Calculated properties

crystal; space group; case; theory; remark; result
4H-SiC; -; S substitutional on C (S_C), 4H, C h-site, charge state 0, defect density 1e20 cm-3, isotropic average; r2SCAN + T-matrix and Boltzmann transport; this method missed its lab check; "lattice thermal conductivity at 300 K with defect scattering from the mass difference only 342 W m-1 K-1; lattice thermal conductivity at 300 K with defect scattering from force-constant changes only 272 W m-1 K-1"
C; Fd-3m; O on C's site, charge -1, 1 unpaired electron, no free-carrier scattering, 1e20 defects/cm³; HSE06 (partly with r2SCAN force constants) + T-matrix and Boltzmann transport; "the same calculation in r2SCAN missed its lab check on dopants that give free carriers; leaves out scattering by the defect's spin or reorientation; rough, as its spin state depends on the k-points"; "lattice thermal conductivity at 300 K with defect scattering from the mass difference only 2240 W m-1 K-1; lattice thermal conductivity at 300 K with defect scattering from force-constant changes only 812 W m-1 K-1"
zinc-blende BP; F-43m; W on B's site, charge -1, no free-carrier scattering; r2SCAN + T-matrix and Boltzmann transport; this method missed its lab check on dopants that give free carriers; "phononic thermal conductivity at 300 K with 1 × 10¹⁷ defects per cubic centimeter 464 W m-1 K-1; lattice thermal conductivity κL (300 K, 1e18 defects/cm³) 420 W m-1 K-1; phonon contribution to the thermal conductivity at 300 K with 1 × 10¹⁹ defects per cm³ 287 W m-1 K-1; phonon thermal conductivity at 300 K and a defect density of 1 × 10²⁰ cm⁻³ 110 W m-1 K-1"
zincite (ZnO); -; Sb substitutional on Zn (Sb_Zn), defects of charge +1, no scattering by free electrons or holes, mean over crystal directions; r2SCAN + T-matrix and Boltzmann transport; "this method missed its lab check on dopants that give free carriers; the defect's scattering is probably a little low"; "phononic thermal conductivity at 300 K with 1 × 10¹⁷ defects per cubic centimeter 47.9 W m-1 K-1; lattice thermal conductivity κL (300 K, 1e18 defects/cm³) 46.4 W m-1 K-1; phonon contribution to the thermal conductivity at 300 K with 1 × 10¹⁹ defects per cm³ 39.0 W m-1 K-1; phonon thermal conductivity at 300 K and a defect density of 1 × 10²⁰ cm⁻³ 22.1 W m-1 K-1; κph (T = 300 K, n_def = 1 × 10²¹ cm⁻³) 6.68 W m-1 K-1"
rock-salt MgO; -; As substitutional on O (As_O), zero net charge, N↑ − N↓ = 1; PBEsol (partly with r2SCAN force constants) + T-matrix and Boltzmann transport; "the same calculation in r2SCAN missed its lab check; leaves out scattering by the defect's spin or reorientation; sensitive to a small gap between the defect's levels"; "phononic thermal conductivity at 300 K with 1 × 10¹⁷ defects per cubic centimeter 54.2 W m-1 K-1; lattice thermal conductivity κL (300 K, 1e18 defects/cm³) 53.6 W m-1 K-1; phonon contribution to the thermal conductivity at 300 K with 1 × 10¹⁹ defects per cm³ 49.2 W m-1 K-1; phonon thermal conductivity at 300 K and a defect density of 1 × 10²⁰ cm⁻³ 32.2 W m-1 K-1; κph (T = 300 K, n_def = 1 × 10²¹ cm⁻³) 12.1 W m-1 K-1"
wurtzite AlN; P63mc; Bi on Al's site, charge +2, no free-carrier scattering, 1e20 defects/cm³, averaged over directions; HSE06 (partly with r2SCAN force constants) + T-matrix and Boltzmann transport; "the same calculation in r2SCAN missed its lab check on dopants that give free carriers; the defect's scattering is probably a little low; from a small supercell, whose images affect the defect strongly"; "300 K lattice thermal conductivity with phonon MFPs boundary-limited to 20 nm 27.7 W m-1 K-1; 300 K lattice thermal conductivity with phonon MFPs boundary-limited to 100 nm 54.4 W m-1 K-1; 300 K lattice thermal conductivity with phonon MFPs boundary-limited to 1000 nm 77.5 W m-1 K-1"
zinc-blende GaAs; F-43m; interstitial H, charge -1, no free-carrier scattering; PBEsol (partly with r2SCAN force constants) + T-matrix and Boltzmann transport; "the same calculation in r2SCAN missed its lab check on dopants that give free carriers; the defect's scattering is probably a little low; from a small supercell, whose images affect the defect strongly"; "phononic thermal conductivity at 300 K with 1 × 10¹⁷ defects per cubic centimeter 35.9 W m-1 K-1; lattice thermal conductivity κL (300 K, 1e18 defects/cm³) 35.2 W m-1 K-1; phonon contribution to the thermal conductivity at 300 K with 1 × 10¹⁹ defects per cm³ 31.1 W m-1 K-1; phonon thermal conductivity at 300 K and a defect density of 1 × 10²⁰ cm⁻³ 20.0 W m-1 K-1; κph (T = 300 K, n_def = 1 × 10²¹ cm⁻³) 8.81 W m-1 K-1"
cubic BAs; F-43m; Si substitutional on B (Si_B), q = +1, no scattering by free electrons or holes; HSE06 (partly with r2SCAN force constants) + T-matrix and Boltzmann transport; the same calculation in r2SCAN missed its lab check on dopants that give free carriers; "phononic thermal conductivity at 300 K with 1 × 10¹⁷ defects per cubic centimeter 1610 W m-1 K-1; lattice thermal conductivity κL (300 K, 1e18 defects/cm³) 1470 W m-1 K-1; phonon contribution to the thermal conductivity at 300 K with 1 × 10¹⁹ defects per cm³ 891 W m-1 K-1; phonon thermal conductivity at 300 K and a defect density of 1 × 10²⁰ cm⁻³ 311 W m-1 K-1; κph (T = 300 K, n_def = 1 × 10²¹ cm⁻³) 110 W m-1 K-1"
zinc-blende InAs; -; B substitutional on In (B_In), uncharged; HSE06 (partly with r2SCAN force constants) + T-matrix and Boltzmann transport; the same calculation in r2SCAN missed its lab check; "phononic thermal conductivity at 300 K with 1 × 10¹⁷ defects per cubic centimeter 27.2 W m-1 K-1; lattice thermal conductivity κL (300 K, 1e18 defects/cm³) 27.0 W m-1 K-1; phonon contribution to the thermal conductivity at 300 K with 1 × 10¹⁹ defects per cm³ 25.1 W m-1 K-1; phonon thermal conductivity at 300 K and a defect density of 1 × 10²⁰ cm⁻³ 17.0 W m-1 K-1; κph (T = 300 K, n_def = 1 × 10²¹ cm⁻³) 7.29 W m-1 K-1"
α-Al2O3; R-3c; Mn substitutional on Al (Mn_Al), orientation-averaged, defect charge +1, spin moment 3 μB, concentration 1·10²⁰ cm⁻³, neglecting scattering by free electrons and holes; PBEsol (partly with r2SCAN force constants) + T-matrix and Boltzmann transport; "the same calculation in r2SCAN missed its lab check on dopants that give free carriers; leaves out scattering by the defect's spin or reorientation"; lattice thermal conductivity at 300 K with defect scattering from the mass difference only 33.8 W m-1 K-1
wurtzite GaN; -; Zn substitutional on Ga (Zn_Ga), charge state -1, free-carrier scattering neglected, defect concentration 1 × 10²⁰ cm⁻³, directionally averaged; PBEsol (partly with r2SCAN force constants) + T-matrix and Boltzmann transport; "the same calculation in r2SCAN missed its lab check on dopants that give free carriers; the defect's scattering is probably a little low"; lattice thermal conductivity at 300 K with defect scattering from force-constant changes only 173 W m-1 K-1
Si-I; -; Cu substitutional (Cu_Si), net charge -1 per defect, number density 1 x 10^20/cm^3, scattering by free charge carriers excluded; HSE06 (partly with r2SCAN force constants) + T-matrix and Boltzmann transport; "the same calculation in r2SCAN missed its lab check on dopants that give free carriers; rough, as its electronic state depends on the k-points; the force constants are rough"; "300 K lattice thermal conductivity with phonon MFPs boundary-limited to 20 nm 11.8 W m-1 K-1; 300 K lattice thermal conductivity with phonon MFPs boundary-limited to 100 nm 20.1 W m-1 K-1; 300 K lattice thermal conductivity with phonon MFPs boundary-limited to 1000 nm 27.3 W m-1 K-1"
zinc-blende GeSi; F-43m; Mg substitutional on Si (Mg_Si), ordered structure, -2 charge state, defect concentration 1×10²⁰ cm⁻³, electron-phonon scattering neglected; r2SCAN + T-matrix and Boltzmann transport; "this method missed its lab check on dopants that give free carriers; the change in the bonds probably reaches beyond the atoms calculated; the real, disordered material conducts heat much less well"; "300 K lattice thermal conductivity with phonon MFPs boundary-limited to 20 nm 7.43 W m-1 K-1; 300 K lattice thermal conductivity with phonon MFPs boundary-limited to 100 nm 15.0 W m-1 K-1; 300 K lattice thermal conductivity with phonon MFPs boundary-limited to 1000 nm 27.8 W m-1 K-1"
beta-Ga2O3; -; Er substitutional on Ga (Er_Ga), octahedral Ga site, neutral charge state, directionally averaged; PBEsol (partly with r2SCAN force constants) + T-matrix and Boltzmann transport; the same calculation in r2SCAN missed its lab check; "phononic thermal conductivity at 300 K with 1 × 10¹⁷ defects per cubic centimeter 17.0 W m-1 K-1; lattice thermal conductivity κL (300 K, 1e18 defects/cm³) 16.9 W m-1 K-1; phonon contribution to the thermal conductivity at 300 K with 1 × 10¹⁹ defects per cm³ 16.1 W m-1 K-1; phonon thermal conductivity at 300 K and a defect density of 1 × 10²⁰ cm⁻³ 12.8 W m-1 K-1; κph (T = 300 K, n_def = 1 × 10²¹ cm⁻³) 7.01 W m-1 K-1"
beta-Si3N4; P6_3/m; In substitutional on Si (In_Si), In shifted off its lattice site (interstitial-like, adjacent vacancy), net defect charge -3, no phonon scattering by carriers, direction-averaged; r2SCAN + T-matrix and Boltzmann transport; "this method missed its lab check on dopants that give free carriers; the defect's scattering is probably a little low; this method makes the pure crystal's conductivity far too high"; "phononic thermal conductivity at 300 K with 1 × 10¹⁷ defects per cubic centimeter 203 W m-1 K-1; lattice thermal conductivity κL (300 K, 1e18 defects/cm³) 192 W m-1 K-1; phonon contribution to the thermal conductivity at 300 K with 1 × 10¹⁹ defects per cm³ 144 W m-1 K-1; phonon thermal conductivity at 300 K and a defect density of 1 × 10²⁰ cm⁻³ 59.4 W m-1 K-1"
ZnInGaO4; R3m; Ca on Ga's site, ordered model, charge -1, no free-carrier scattering, 1e20 defects/cm³, averaged over directions; r2SCAN + T-matrix and Boltzmann transport; "this method missed its lab check on dopants that give free carriers; the defect's scattering is probably a little low; the real, disordered material conducts heat much less well"; "300 K lattice thermal conductivity with phonon MFPs boundary-limited to 20 nm 5.27 W m-1 K-1; 300 K lattice thermal conductivity with phonon MFPs boundary-limited to 100 nm 9.15 W m-1 K-1; 300 K lattice thermal conductivity with phonon MFPs boundary-limited to 1000 nm 15.4 W m-1 K-1"
c-BN; -; As substitutional on N (As_N), uncharged; PBEsol (partly with r2SCAN force constants) + T-matrix and Boltzmann transport; the same calculation in r2SCAN missed its lab check; "phononic thermal conductivity at 300 K with 1 × 10¹⁷ defects per cubic centimeter 864 W m-1 K-1; lattice thermal conductivity κL (300 K, 1e18 defects/cm³) 829 W m-1 K-1; phonon contribution to the thermal conductivity at 300 K with 1 × 10¹⁹ defects per cm³ 670 W m-1 K-1; phonon thermal conductivity at 300 K and a defect density of 1 × 10²⁰ cm⁻³ 347 W m-1 K-1; κph (T = 300 K, n_def = 1 × 10²¹ cm⁻³) 109 W m-1 K-1"